formula; space group; system; functional; remark; result
ordered Hf0.5Zr0.5O2; Pc, no. 7; Y_Zr-Y_Zr complex, polar orthorhombic phase, Hf and Zr in alternate (001) planes, charge -1, spin 1/2, about C1 symmetry, nucleus: O with 2 Hf at 2.10 to 2.17 Å, 1 O at 2.38 Å and 1 Y at 2.40 Å, with the most spin; HSE06; this charge is never the stable one; net p spin on the atom (in its PAW sphere) 0.568 electrons
AlN(100) surface; F-43m, no. 216; 19.7 Å slab, relaxed (1×1) cell, cleaved between planes 1.09 Å apart, N- and Al-terminated faces, topmost Al atom of the Al-terminated face; r²SCAN; may depend on the slab's thickness; "outward displacement from the bulk site 0.01 Å; lateral displacement from the bulk site 0.00 Å; Bader charge 1.26 e; shortest Al-N distance 1.901 Å; atomic magnetic moment 0.09 μB"